Simulation summary

Al2Bi3In2P (P-4m2)
functional: PET-OMAD-S (machine-learned potential)
incompressibility: 43 GPa